Relaxed structures from a DFT study of these cases:
- a 2-atom Mg cluster on Si(111), with one CH3 on each top Si atom
- a single Mg adatom on Si(111), with one CH3 on each top Si atom
- a 3-atom Mg cluster on Si(111), with one CH3 on each top Si atom
- a 4-atom Mg cluster on Si(111), with one CH3 on each top Si atom
- a 5-atom Mg cluster on Si(111), with one CH3 on each top Si atom
- a 6-atom Mg cluster on Si(111), with one CH3 on each top Si atom

They can include metastable forms and reference structures, such as a clean host or a free molecule. Learned potentials proposed many of the starting structures, and made any amorphous part.

A slab (C9H36Mg5Si54), relaxed in r2SCAN+rVV10 with the first 27 atoms held:
104
Lattice="11.531 0 0 -5.7655 9.9861 0 0 0 29.4" pbc="T T F"
H 1.919 1.111 2
H 5.762 1.111 2
H 9.606 1.111 2
H -0.003 4.44 2
H 3.841 4.44 2
H 7.684 4.44 2
H -1.925 7.769 2
H 1.919 7.769 2
H 5.762 7.769 2
Si 1.919 1.111 3.496
Si 5.762 1.111 3.496
Si 9.606 1.111 3.496
Si -0.003 4.44 3.496
Si 3.841 4.44 3.496
Si 7.684 4.44 3.496
Si -1.925 7.769 3.496
Si 1.919 7.769 3.496
Si 5.762 7.769 3.496
Si 3.841 0.002 4.28
Si 7.684 0.002 4.28
Si 11.528 0.002 4.28
Si 1.919 3.33 4.28
Si 5.762 3.33 4.28
Si 9.606 3.33 4.28
Si -0.003 6.659 4.28
Si 3.841 6.659 4.28
Si 7.684 6.659 4.28
Si 3.838 0.003 6.631
Si 7.681 0.004 6.632
Si 11.526 0.004 6.632
Si 1.916 3.33 6.632
Si 5.76 3.332 6.632
Si 9.604 3.332 6.633
Si -0.007 6.661 6.631
Si 3.838 6.661 6.632
Si 7.683 6.661 6.632
Si -0.008 2.223 7.426
Si 3.836 2.223 7.425
Si 7.679 2.224 7.426
Si -1.93 5.552 7.426
Si 1.913 5.552 7.42
Si 5.759 5.553 7.423
Si -3.851 8.881 7.426
Si -0.008 8.882 7.424
Si 3.836 8.882 7.423
Si -0.008 2.225 9.779
Si 3.835 2.223 9.777
Si 7.68 2.228 9.778
Si -1.93 5.555 9.779
Si 1.91 5.553 9.77
Si 5.762 5.557 9.775
Si -3.85 8.885 9.778
Si -0.011 8.886 9.776
Si 3.838 8.887 9.775
Si 1.911 1.117 10.578
Si 5.757 1.119 10.575
Si 9.598 1.119 10.577
Si -0.011 4.445 10.574
Si 3.833 4.447 10.557
Si 7.678 4.446 10.577
Si -1.932 7.774 10.575
Si 1.912 7.774 10.558
Si 5.756 7.776 10.57
C 1.908 1.118 12.484
C 5.75 1.117 12.48
C 9.594 1.115 12.482
C -0.01 4.449 12.481
C 7.67 4.446 12.482
C 3.824 4.451 12.464
C -1.933 7.774 12.481
C 1.906 7.771 12.464
C 5.747 7.772 12.476
H 2.812 4.307 12.85
H 2.524 0.308 12.879
H 6.381 0.319 12.876
H 10.216 0.307 12.872
H 0.898 0.995 12.878
H 4.741 0.967 12.869
H 8.585 0.979 12.875
H 2.305 2.058 12.873
H 6.125 2.063 12.877
H 9.981 2.055 12.878
H 0.594 3.629 12.875
H 4.452 3.648 12.857
H 8.283 3.635 12.879
H -1.021 4.341 12.879
H 6.658 4.319 12.872
H 0.4 5.386 12.866
H 4.205 5.398 12.851
H 8.063 5.386 12.876
H -1.315 6.963 12.873
H 2.526 6.96 12.854
H 6.368 6.964 12.869
H -2.942 7.646 12.878
H 0.894 7.639 12.852
H 4.734 7.634 12.861
H -1.539 8.714 12.871
H 2.297 8.713 12.855
H 6.13 8.713 12.876
Mg 1.967 5.521 15.942
Mg 3.914 2.634 16.004
Mg 5.272 5.598 15.955
Mg 0.114 8.466 16.013
Mg 3.363 8.483 15.956

A slab (C9H36Mg5Si54), relaxed in r2SCAN+rVV10 with the first 27 atoms held:
104
Lattice="11.531 0 0 -5.7655 9.9861 0 0 0 29.4" pbc="T T F"
H 1.919 1.111 2
H 5.762 1.111 2
H 9.606 1.111 2
H -0.003 4.44 2
H 3.841 4.44 2
H 7.684 4.44 2
H -1.925 7.769 2
H 1.919 7.769 2
H 5.762 7.769 2
Si 1.919 1.111 3.496
Si 5.762 1.111 3.496
Si 9.606 1.111 3.496
Si -0.003 4.44 3.496
Si 3.841 4.44 3.496
Si 7.684 4.44 3.496
Si -1.925 7.769 3.496
Si 1.919 7.769 3.496
Si 5.762 7.769 3.496
Si 3.841 0.002 4.28
Si 7.684 0.002 4.28
Si 11.528 0.002 4.28
Si 1.919 3.33 4.28
Si 5.762 3.33 4.28
Si 9.606 3.33 4.28
Si -0.003 6.659 4.28
Si 3.841 6.659 4.28
Si 7.684 6.659 4.28
Si 3.838 0.003 6.631
Si 7.681 0.004 6.632
Si 11.526 0.004 6.632
Si 1.916 3.33 6.632
Si 5.76 3.331 6.632
Si 9.603 3.332 6.633
Si -0.007 6.661 6.632
Si 3.838 6.661 6.632
Si 7.682 6.661 6.632
Si -0.008 2.223 7.427
Si 3.835 2.221 7.424
Si 7.679 2.224 7.428
Si -1.93 5.552 7.427
Si 1.913 5.552 7.421
Si 5.759 5.552 7.422
Si -3.851 8.881 7.426
Si -0.009 8.882 7.425
Si 3.836 8.882 7.423
Si -0.009 2.224 9.78
Si 3.837 2.221 9.775
Si 7.678 2.226 9.782
Si -1.932 5.556 9.78
Si 1.914 5.554 9.771
Si 5.76 5.553 9.773
Si -3.848 8.885 9.78
Si -0.01 8.886 9.776
Si 3.836 8.886 9.774
Si 1.912 1.118 10.579
Si 5.755 1.117 10.582
Si 9.597 1.117 10.58
Si -0.01 4.446 10.569
Si 3.834 4.443 10.559
Si 7.676 4.446 10.58
Si -1.93 7.775 10.579
Si 1.911 7.776 10.562
Si 5.756 7.775 10.564
C 1.906 1.114 12.485
C 5.748 1.115 12.486
C 9.591 1.113 12.485
C 3.827 4.436 12.462
C 7.668 4.448 12.486
C -0.008 4.451 12.478
C -1.935 7.773 12.485
C 1.905 7.774 12.466
C 5.738 7.766 12.473
H 2.815 4.299 12.848
H 4.717 7.634 12.84
H 2.522 0.302 12.876
H 6.367 0.307 12.881
H 10.209 0.304 12.877
H 0.894 0.986 12.873
H 4.738 0.984 12.877
H 8.58 0.983 12.876
H 2.301 2.052 12.881
H 6.138 2.056 12.881
H 9.982 2.054 12.878
H 0.605 3.636 12.868
H 4.446 3.63 12.86
H 8.28 3.635 12.88
H -1.018 4.336 12.876
H 6.656 4.324 12.876
H 0.397 5.393 12.854
H 4.207 5.378 12.862
H 8.066 5.387 12.876
H -1.322 6.959 12.877
H 2.511 6.955 12.859
H 6.349 6.951 12.865
H -2.947 7.649 12.874
H 0.893 7.657 12.859
H -1.537 8.71 12.879
H 2.309 8.706 12.865
H 6.123 8.705 12.876
Mg 1.794 5.466 15.882
Mg 4.375 6.951 15.922
Mg 4.482 3.765 16.654
Mg 1.679 8.621 16.68
Mg 3.062 6.18 18.495

A slab (C9H36Mg5Si54), relaxed in r2SCAN+rVV10 with the first 27 atoms held:
104
Lattice="11.531 0 0 -5.7655 9.9861 0 0 0 29.4" pbc="T T F"
H 1.919 1.111 2
H 5.762 1.111 2
H 9.606 1.111 2
H -0.003 4.44 2
H 3.841 4.44 2
H 7.684 4.44 2
H -1.925 7.769 2
H 1.919 7.769 2
H 5.762 7.769 2
Si 1.919 1.111 3.496
Si 5.762 1.111 3.496
Si 9.606 1.111 3.496
Si -0.003 4.44 3.496
Si 3.841 4.44 3.496
Si 7.684 4.44 3.496
Si -1.925 7.769 3.496
Si 1.919 7.769 3.496
Si 5.762 7.769 3.496
Si 3.841 0.002 4.28
Si 7.684 0.002 4.28
Si 11.528 0.002 4.28
Si 1.919 3.33 4.28
Si 5.762 3.33 4.28
Si 9.606 3.33 4.28
Si -0.003 6.659 4.28
Si 3.841 6.659 4.28
Si 7.684 6.659 4.28
Si -0.002 0.002 6.627
Si 3.841 0.001 6.627
Si 7.685 0.002 6.628
Si 1.919 3.329 6.627
Si 5.764 3.33 6.628
Si 9.607 3.33 6.628
Si -3.846 6.66 6.627
Si -0.003 6.66 6.627
Si 3.842 6.66 6.627
Si -0.003 2.22 7.413
Si 3.842 2.22 7.41
Si 7.686 2.22 7.414
Si -1.924 5.549 7.411
Si 1.919 5.55 7.406
Si 5.764 5.55 7.41
Si -3.846 8.878 7.413
Si -0.002 8.879 7.411
Si 3.842 8.879 7.413
Si -0.003 2.217 9.762
Si 3.841 2.217 9.758
Si 7.687 2.22 9.763
Si -1.924 5.549 9.76
Si 1.919 5.55 9.752
Si 5.767 5.55 9.758
Si -3.846 8.877 9.762
Si -0.002 8.879 9.76
Si 3.844 8.88 9.762
Si 0 4.438 10.543
Si 3.842 4.439 10.535
Si -1.923 7.768 10.549
Si 1.922 7.768 10.543
Si 1.92 1.11 10.553
Si 5.764 1.112 10.553
Si 9.607 1.111 10.559
Si 7.686 4.439 10.553
Si 5.764 7.768 10.553
C 3.838 4.443 12.442
C 1.917 7.76 12.45
C 1.922 1.115 12.459
C 5.76 1.11 12.459
C 9.607 1.109 12.465
C 0.001 4.446 12.451
C 7.685 4.44 12.459
C -1.92 7.767 12.456
C 5.764 7.763 12.46
H 2.321 2.056 12.844
H 4.455 3.631 12.834
H -1.01 4.322 12.843
H 2.826 4.316 12.833
H 0.394 5.391 12.834
H 4.235 5.385 12.829
H -1.31 6.946 12.841
H 2.527 6.944 12.844
H 6.378 6.947 12.848
H 0.901 7.634 12.834
H 2.537 0.306 12.856
H 6.377 0.299 12.854
H 10.216 0.293 12.857
H 0.913 0.995 12.857
H 4.749 0.977 12.851
H 8.595 0.989 12.858
H 6.151 2.049 12.859
H 10.008 2.045 12.859
H 0.616 3.639 12.856
H 8.302 3.632 12.856
H 6.675 4.311 12.854
H 8.076 5.382 12.852
H -2.928 7.648 12.858
H 4.753 7.636 12.854
H -1.511 8.7 12.85
H 2.312 8.695 12.853
H 6.162 8.697 12.859
Mg 3.598 2.704 15.963
Mg 5.23 5.504 15.965
Mg -1.439 5.604 15.99
Mg 1.905 5.565 15.954
Mg 0.183 8.433 15.99

A slab (C9H36Mg5Si54), relaxed in r2SCAN+rVV10 with the first 27 atoms held:
104
Lattice="11.531 0 0 -5.7655 9.9861 0 0 0 29.4" pbc="T T F"
H 1.919 1.111 2
H 5.762 1.111 2
H 9.606 1.111 2
H -0.003 4.44 2
H 3.841 4.44 2
H 7.684 4.44 2
H -1.925 7.769 2
H 1.919 7.769 2
H 5.762 7.769 2
Si 1.919 1.111 3.496
Si 5.762 1.111 3.496
Si 9.606 1.111 3.496
Si -0.003 4.44 3.496
Si 3.841 4.44 3.496
Si 7.684 4.44 3.496
Si -1.925 7.769 3.496
Si 1.919 7.769 3.496
Si 5.762 7.769 3.496
Si 3.841 0.002 4.28
Si 7.684 0.002 4.28
Si 11.528 0.002 4.28
Si 1.919 3.33 4.28
Si 5.762 3.33 4.28
Si 9.606 3.33 4.28
Si -0.003 6.659 4.28
Si 3.841 6.659 4.28
Si 7.684 6.659 4.28
Si 3.839 0.002 6.63
Si 7.683 0.001 6.629
Si 11.526 0 6.629
Si 1.918 3.33 6.629
Si 5.76 3.329 6.63
Si 9.605 3.33 6.629
Si -0.004 6.66 6.629
Si 3.84 6.66 6.628
Si 7.682 6.66 6.629
Si -0.004 2.219 7.409
Si 3.839 2.221 7.414
Si 7.683 2.219 7.41
Si 5.76 5.549 7.41
Si -1.926 5.551 7.407
Si 1.919 5.55 7.409
Si -3.848 8.878 7.412
Si -0.004 8.879 7.412
Si 3.839 8.878 7.413
Si -0.005 2.214 9.759
Si 3.836 2.218 9.765
Si 7.681 2.214 9.76
Si 1.919 5.55 9.758
Si 5.754 5.549 9.761
Si -1.927 5.551 9.756
Si -3.851 8.877 9.763
Si -0.006 8.878 9.763
Si 3.837 8.876 9.765
Si -0.004 4.436 10.532
Si 7.68 4.438 10.529
Si -1.928 7.769 10.549
Si 1.916 1.108 10.556
Si 5.759 1.11 10.554
Si 9.605 1.109 10.552
Si 3.836 4.437 10.554
Si 1.915 7.767 10.552
Si 5.76 7.767 10.553
C 0.004 4.445 12.436
C 7.694 4.439 12.442
C 1.915 1.111 12.462
C 5.761 1.12 12.461
C 9.608 1.111 12.458
C 3.832 4.444 12.462
C -1.927 7.777 12.455
C 1.911 7.771 12.46
C 5.76 7.761 12.458
H 1.481 2.035 12.849
H 5.343 2.052 12.845
H 9.222 2.056 12.847
H -0.615 3.644 12.844
H 7.076 3.631 12.84
H 1.016 4.312 12.825
H 8.716 4.302 12.807
H -0.383 5.392 12.82
H 3.405 5.372 12.846
H 7.316 5.387 12.832
H 1.308 6.948 12.85
H 5.149 6.945 12.849
H 6.773 7.637 12.849
H -2.365 8.698 12.845
H 1.496 8.703 12.847
H 1.334 0.278 12.86
H 5.163 0.298 12.86
H 8.985 0.307 12.853
H 2.929 1.028 12.856
H 6.775 1.019 12.853
H 10.618 0.978 12.85
H 3.243 3.616 12.859
H 4.846 4.354 12.857
H -2.503 6.941 12.857
H -0.913 7.698 12.853
H 2.923 7.664 12.855
H 5.363 8.697 12.855
Mg 8.567 4.657 15.731
Mg -0.402 6.079 16.08
Mg -0.415 2.913 16.691
Mg -3.144 7.745 16.689
Mg -1.93 5.203 18.457

A slab (C9H36Mg5Si54), relaxed in r2SCAN+rVV10 with the first 27 atoms held:
104
Lattice="11.531 0 0 -5.7655 9.9861 0 0 0 29.4" pbc="T T F"
H 1.919 1.111 2
H 5.762 1.111 2
H 9.606 1.111 2
H -0.003 4.44 2
H 3.841 4.44 2
H 7.684 4.44 2
H -1.925 7.769 2
H 1.919 7.769 2
H 5.762 7.769 2
Si 1.919 1.111 3.496
Si 5.762 1.111 3.496
Si 9.606 1.111 3.496
Si -0.003 4.44 3.496
Si 3.841 4.44 3.496
Si 7.684 4.44 3.496
Si -1.925 7.769 3.496
Si 1.919 7.769 3.496
Si 5.762 7.769 3.496
Si 3.841 0.002 4.28
Si 7.684 0.002 4.28
Si 11.528 0.002 4.28
Si 1.919 3.33 4.28
Si 5.762 3.33 4.28
Si 9.606 3.33 4.28
Si -0.003 6.659 4.28
Si 3.841 6.659 4.28
Si 7.684 6.659 4.28
Si -0.002 0.002 6.627
Si 3.84 0.001 6.626
Si 7.684 0.003 6.627
Si 1.919 3.329 6.627
Si 5.763 3.329 6.627
Si 9.606 3.33 6.628
Si -3.846 6.66 6.627
Si -0.004 6.66 6.627
Si 3.841 6.659 6.627
Si -0.003 2.221 7.414
Si 3.841 2.219 7.41
Si 7.684 2.221 7.415
Si -1.925 5.549 7.413
Si 1.918 5.549 7.406
Si 5.764 5.549 7.408
Si -3.846 8.878 7.413
Si -0.004 8.879 7.41
Si 3.841 8.879 7.408
Si -0.003 2.218 9.763
Si 3.843 2.216 9.757
Si 7.684 2.22 9.764
Si 1.919 5.549 9.752
Si 5.766 5.548 9.755
Si -1.926 5.55 9.763
Si -3.843 8.88 9.762
Si -0.004 8.881 9.758
Si 3.842 8.881 9.755
Si -0.002 4.44 10.545
Si 3.843 4.437 10.534
Si 1.919 7.769 10.537
Si 5.764 7.768 10.54
Si 1.921 1.112 10.554
Si 5.764 1.111 10.557
Si 9.606 1.111 10.555
Si 7.685 4.439 10.555
Si -1.922 7.768 10.554
C 3.839 4.432 12.437
C 1.917 7.771 12.441
C 5.749 7.761 12.449
C 1.919 1.11 12.461
C 5.761 1.112 12.463
C 9.604 1.109 12.461
C 0.006 4.448 12.454
C 7.681 4.445 12.462
C -1.922 7.77 12.461
H 0.906 0.99 12.849
H 0.619 3.633 12.845
H 4.456 3.624 12.836
H 2.827 4.298 12.825
H 0.415 5.39 12.828
H 4.223 5.373 12.838
H 6.353 6.94 12.841
H 2.521 6.951 12.835
H 4.728 7.637 12.816
H 0.905 7.659 12.836
H 2.325 8.703 12.839
H 2.527 0.292 12.852
H 6.371 0.297 12.858
H 10.216 0.294 12.853
H 4.749 0.991 12.854
H 8.593 0.986 12.853
H 2.322 2.044 12.857
H 6.16 2.049 12.856
H 10.003 2.046 12.853
H 8.289 3.628 12.856
H -1.003 4.336 12.855
H 6.669 4.327 12.853
H 8.085 5.381 12.851
H -1.314 6.953 12.854
H -2.935 7.652 12.851
H -1.518 8.705 12.853
H 6.143 8.696 12.852
Mg 1.831 5.492 15.849
Mg 4.396 6.973 15.889
Mg 4.492 3.821 16.63
Mg 1.721 8.619 16.661
Mg 3.09 6.204 18.442

A slab (C9H36Mg5Si54), relaxed in PBEsol with the first 27 atoms held:
104
Lattice="11.531 0 0 -5.7655 9.9861 0 0 0 29.4" pbc="T T F"
H 1.919 1.111 2
H 5.762 1.111 2
H 9.606 1.111 2
H -0.003 4.44 2
H 3.841 4.44 2
H 7.684 4.44 2
H -1.925 7.769 2
H 1.919 7.769 2
H 5.762 7.769 2
Si 1.919 1.111 3.496
Si 5.762 1.111 3.496
Si 9.606 1.111 3.496
Si -0.003 4.44 3.496
Si 3.841 4.44 3.496
Si 7.684 4.44 3.496
Si -1.925 7.769 3.496
Si 1.919 7.769 3.496
Si 5.762 7.769 3.496
Si 3.841 0.002 4.28
Si 7.684 0.002 4.28
Si 11.528 0.002 4.28
Si 1.919 3.33 4.28
Si 5.762 3.33 4.28
Si 9.606 3.33 4.28
Si -0.003 6.659 4.28
Si 3.841 6.659 4.28
Si 7.684 6.659 4.28
Si 3.84 0.001 6.625
Si 7.684 0.002 6.625
Si 11.528 0.002 6.625
Si 1.919 3.329 6.625
Si 5.763 3.33 6.625
Si 9.606 3.33 6.625
Si -0.004 6.66 6.625
Si 3.841 6.659 6.625
Si 7.685 6.659 6.625
Si -0.003 2.22 7.406
Si 3.841 2.22 7.405
Si 7.685 2.22 7.407
Si -1.925 5.549 7.406
Si 1.919 5.55 7.401
Si 5.763 5.55 7.405
Si -3.847 8.878 7.407
Si -0.003 8.879 7.406
Si 3.841 8.879 7.406
Si 1.918 5.55 9.747
Si -0.003 2.219 9.754
Si 3.841 2.218 9.752
Si 7.685 2.221 9.755
Si -1.925 5.549 9.753
Si 5.765 5.55 9.752
Si -3.847 8.877 9.755
Si -0.003 8.88 9.753
Si 3.843 8.879 9.754
Si 1.919 1.11 10.542
Si 5.763 1.112 10.543
Si 9.606 1.111 10.544
Si -0.001 4.439 10.535
Si 3.84 4.44 10.528
Si 7.685 4.439 10.543
Si -1.924 7.768 10.54
Si 1.92 7.768 10.534
Si 5.763 7.768 10.543
C 1.921 1.115 12.448
C 5.76 1.111 12.45
C 9.607 1.11 12.45
C 0.001 4.447 12.443
C 3.839 4.444 12.435
C 7.686 4.441 12.449
C -1.92 7.767 12.447
C 1.916 7.762 12.442
C 5.764 7.763 12.449
H 2.573 0.321 12.845
H 6.412 0.317 12.846
H 10.253 0.309 12.841
H 4.744 0.941 12.842
H 8.59 0.949 12.842
H 0.907 0.954 12.845
H 2.287 2.079 12.837
H 6.119 2.074 12.848
H 9.976 2.07 12.844
H 4.493 3.648 12.828
H 8.34 3.647 12.845
H 0.653 3.655 12.847
H -1.015 4.284 12.837
H 2.822 4.277 12.827
H 6.672 4.273 12.847
H 0.363 5.415 12.827
H 4.202 5.41 12.823
H 8.047 5.405 12.843
H -1.274 6.962 12.835
H 2.564 6.963 12.838
H 6.414 6.963 12.839
H -2.934 7.609 12.848
H 0.896 7.597 12.826
H 4.748 7.597 12.844
H -1.543 8.724 12.843
H 2.279 8.722 12.844
H 6.13 8.722 12.847
Mg 3.601 2.706 15.837
Mg 5.231 5.503 15.841
Mg 1.911 5.563 15.833
Mg -1.428 5.602 15.868
Mg 0.191 8.426 15.868

A slab (C9H36Mg5Si54), relaxed in rev-vdW-DF2 with the first 27 atoms held:
104
Lattice="11.531 0 0 -5.7655 9.9861 0 0 0 29.4" pbc="T T F"
H 1.919 1.111 2
H 5.762 1.111 2
H 9.606 1.111 2
H -0.003 4.44 2
H 3.841 4.44 2
H 7.684 4.44 2
H -1.925 7.769 2
H 1.919 7.769 2
H 5.762 7.769 2
Si 1.919 1.111 3.496
Si 5.762 1.111 3.496
Si 9.606 1.111 3.496
Si -0.003 4.44 3.496
Si 3.841 4.44 3.496
Si 7.684 4.44 3.496
Si -1.925 7.769 3.496
Si 1.919 7.769 3.496
Si 5.762 7.769 3.496
Si 3.841 0.002 4.28
Si 7.684 0.002 4.28
Si 11.528 0.002 4.28
Si 1.919 3.33 4.28
Si 5.762 3.33 4.28
Si 9.606 3.33 4.28
Si -0.003 6.659 4.28
Si 3.841 6.659 4.28
Si 7.684 6.659 4.28
Si 3.84 0.001 6.636
Si 7.685 0.002 6.636
Si 11.528 0.002 6.636
Si 1.918 3.329 6.636
Si 5.763 3.33 6.637
Si 9.606 3.33 6.636
Si -0.004 6.66 6.635
Si 3.842 6.66 6.636
Si 7.685 6.66 6.636
Si -0.004 2.22 7.429
Si 3.841 2.22 7.427
Si 7.685 2.22 7.43
Si -1.925 5.549 7.428
Si 1.918 5.55 7.422
Si 5.763 5.55 7.427
Si -3.847 8.878 7.429
Si -0.003 8.879 7.428
Si 3.841 8.879 7.429
Si -0.004 2.218 9.786
Si 3.84 2.217 9.783
Si 7.686 2.22 9.788
Si -1.925 5.549 9.784
Si 1.918 5.55 9.777
Si 5.766 5.551 9.783
Si -3.847 8.878 9.786
Si -0.003 8.88 9.784
Si 3.843 8.88 9.786
Si 1.919 1.11 10.581
Si 5.763 1.112 10.58
Si 9.606 1.111 10.588
Si -0.001 4.439 10.571
Si 3.84 4.44 10.563
Si 7.685 4.439 10.58
Si -1.925 7.769 10.576
Si 1.92 7.768 10.571
Si 5.763 7.769 10.581
C 1.921 1.115 12.497
C 5.76 1.112 12.496
C 9.606 1.11 12.504
C 0.002 4.446 12.488
C 3.838 4.444 12.479
C 7.685 4.441 12.496
C -1.921 7.768 12.493
C 1.917 7.761 12.487
C 5.764 7.764 12.497
H 2.561 0.314 12.895
H 6.402 0.311 12.893
H 10.24 0.303 12.897
H 0.907 0.969 12.896
H 4.745 0.954 12.889
H 8.59 0.964 12.897
H 2.3 2.072 12.886
H 6.132 2.067 12.896
H 9.988 2.063 12.899
H 0.641 3.648 12.892
H 4.48 3.642 12.874
H 8.326 3.64 12.894
H -1.014 4.296 12.884
H 2.822 4.29 12.871
H 6.67 4.286 12.893
H 0.376 5.407 12.873
H 4.214 5.402 12.869
H 8.057 5.398 12.891
H -1.287 6.956 12.881
H 2.552 6.955 12.883
H 6.402 6.958 12.888
H -2.934 7.623 12.895
H 0.898 7.61 12.873
H 4.748 7.612 12.893
H -1.533 8.718 12.89
H 2.292 8.713 12.891
H 6.142 8.716 12.897
Mg 3.601 2.684 16.046
Mg 5.249 5.513 16.048
Mg 1.911 5.562 16.018
Mg -1.446 5.59 16.076
Mg 0.193 8.447 16.076

A slab (C9H36Mg5Si54), relaxed in PBEsol with the first 27 atoms held:
104
Lattice="11.531 0 0 -5.7655 9.9861 0 0 0 29.4" pbc="T T F"
H 1.919 1.111 2
H 5.762 1.111 2
H 9.606 1.111 2
H -0.003 4.44 2
H 3.841 4.44 2
H 7.684 4.44 2
H -1.925 7.769 2
H 1.919 7.769 2
H 5.762 7.769 2
Si 1.919 1.111 3.496
Si 5.762 1.111 3.496
Si 9.606 1.111 3.496
Si -0.003 4.44 3.496
Si 3.841 4.44 3.496
Si 7.684 4.44 3.496
Si -1.925 7.769 3.496
Si 1.919 7.769 3.496
Si 5.762 7.769 3.496
Si 3.841 0.002 4.28
Si 7.684 0.002 4.28
Si 11.528 0.002 4.28
Si 1.919 3.33 4.28
Si 5.762 3.33 4.28
Si 9.606 3.33 4.28
Si -0.003 6.659 4.28
Si 3.841 6.659 4.28
Si 7.684 6.659 4.28
Si -0.002 0.002 6.624
Si 3.84 0.001 6.622
Si 7.684 0.003 6.624
Si 1.919 3.329 6.624
Si 5.763 3.329 6.624
Si 9.606 3.33 6.625
Si -3.846 6.66 6.624
Si -0.004 6.66 6.624
Si 3.841 6.659 6.623
Si -0.003 2.221 7.407
Si 3.841 2.219 7.404
Si 7.684 2.221 7.408
Si -1.925 5.549 7.407
Si 1.918 5.549 7.4
Si 5.764 5.549 7.402
Si -3.846 8.878 7.406
Si -0.004 8.879 7.404
Si 3.841 8.879 7.402
Si 3.843 2.216 9.749
Si 1.919 5.549 9.744
Si 5.766 5.548 9.747
Si -0.004 8.881 9.75
Si 3.842 8.881 9.747
Si -0.003 2.218 9.755
Si 7.684 2.22 9.756
Si -1.926 5.55 9.754
Si -3.843 8.88 9.754
Si 1.921 1.112 10.544
Si 5.764 1.111 10.547
Si 9.606 1.111 10.544
Si -0.002 4.44 10.535
Si 3.843 4.437 10.524
Si 7.685 4.439 10.545
Si -1.922 7.768 10.544
Si 1.919 7.769 10.527
Si 5.764 7.768 10.529
C 0.006 4.448 12.444
C 3.839 4.432 12.427
C 1.917 7.771 12.43
C 5.749 7.761 12.438
C 1.919 1.11 12.45
C 5.761 1.112 12.452
C 9.604 1.109 12.45
C 7.681 4.445 12.451
C -1.922 7.77 12.45
H 2.565 0.309 12.843
H 6.409 0.314 12.849
H 10.253 0.31 12.844
H 0.901 0.949 12.84
H 8.588 0.945 12.844
H 4.744 0.95 12.845
H 2.289 2.069 12.848
H 6.127 2.073 12.847
H 9.97 2.071 12.844
H 0.656 3.649 12.836
H 4.494 3.641 12.827
H 8.326 3.645 12.847
H -1.007 4.295 12.846
H 2.822 4.258 12.816
H 6.665 4.286 12.844
H 0.382 5.415 12.819
H 4.19 5.397 12.829
H 8.051 5.406 12.842
H -1.277 6.969 12.845
H 2.559 6.967 12.826
H 6.391 6.956 12.832
H -2.939 7.611 12.842
H 0.901 7.618 12.827
H 4.723 7.596 12.807
H -1.551 8.729 12.844
H 2.292 8.727 12.83
H 6.11 8.721 12.843
Mg 1.831 5.492 15.84
Mg 4.396 6.973 15.88
Mg 4.492 3.821 16.62
Mg 1.721 8.619 16.651
Mg 3.09 6.204 18.433

A slab (C9H36Mg5Si54), relaxed in rev-vdW-DF2 with the first 27 atoms held:
104
Lattice="11.531 0 0 -5.7655 9.9861 0 0 0 29.4" pbc="T T F"
H 1.919 1.111 2
H 5.762 1.111 2
H 9.606 1.111 2
H -0.003 4.44 2
H 3.841 4.44 2
H 7.684 4.44 2
H -1.925 7.769 2
H 1.919 7.769 2
H 5.762 7.769 2
Si 1.919 1.111 3.496
Si 5.762 1.111 3.496
Si 9.606 1.111 3.496
Si -0.003 4.44 3.496
Si 3.841 4.44 3.496
Si 7.684 4.44 3.496
Si -1.925 7.769 3.496
Si 1.919 7.769 3.496
Si 5.762 7.769 3.496
Si 3.841 0.002 4.28
Si 7.684 0.002 4.28
Si 11.528 0.002 4.28
Si 1.919 3.33 4.28
Si 5.762 3.33 4.28
Si 9.606 3.33 4.28
Si -0.003 6.659 4.28
Si 3.841 6.659 4.28
Si 7.684 6.659 4.28
Si 3.84 0.001 6.635
Si 7.683 0.003 6.637
Si 11.528 0.002 6.637
Si 1.918 3.329 6.637
Si 5.762 3.329 6.637
Si 9.605 3.33 6.638
Si -0.004 6.66 6.637
Si 3.841 6.659 6.637
Si 7.684 6.659 6.637
Si -0.004 2.22 7.431
Si 3.84 2.219 7.429
Si 7.684 2.221 7.433
Si -1.926 5.55 7.431
Si 1.918 5.549 7.426
Si 5.763 5.548 7.426
Si -3.846 8.879 7.43
Si -0.005 8.879 7.429
Si 3.84 8.88 7.426
Si -0.005 2.219 9.79
Si 3.841 2.218 9.786
Si 7.683 2.221 9.792
Si 1.917 5.55 9.781
Si 5.764 5.549 9.782
Si -1.928 5.551 9.789
Si -3.844 8.881 9.788
Si -0.005 8.881 9.786
Si 3.84 8.881 9.783
Si 1.919 1.112 10.587
Si 5.762 1.111 10.589
Si 9.604 1.111 10.587
Si -0.005 4.441 10.577
Si 3.841 4.439 10.568
Si 7.683 4.44 10.588
Si -1.924 7.769 10.587
Si 1.918 7.77 10.571
Si 5.762 7.769 10.57
C 1.918 1.112 12.504
C 5.76 1.113 12.505
C 9.604 1.109 12.504
C 0.001 4.444 12.495
C 3.84 4.435 12.481
C 7.681 4.445 12.504
C -1.923 7.77 12.503
C 1.915 7.775 12.484
C 5.755 7.766 12.488
H 2.547 0.3 12.898
H 6.39 0.304 12.903
H 10.237 0.3 12.898
H 0.901 0.972 12.897
H 4.743 0.973 12.9
H 8.588 0.964 12.9
H 2.307 2.061 12.901
H 6.145 2.064 12.902
H 9.988 2.06 12.9
H 0.634 3.635 12.886
H 4.482 3.637 12.881
H 8.31 3.635 12.901
H -1.014 4.305 12.895
H 2.825 4.277 12.874
H 6.664 4.305 12.899
H 0.39 5.398 12.879
H 4.205 5.391 12.883
H 8.067 5.397 12.897
H -1.294 6.959 12.897
H 2.541 6.963 12.884
H 6.381 6.952 12.881
H -2.941 7.63 12.898
H 0.897 7.639 12.88
H 4.731 7.622 12.866
H -1.535 8.72 12.899
H 2.304 8.723 12.883
H 6.135 8.716 12.89
Mg 1.837 5.488 15.916
Mg 4.446 6.996 15.962
Mg 4.563 3.76 16.683
Mg 1.704 8.704 16.701
Mg 3.112 6.216 18.548
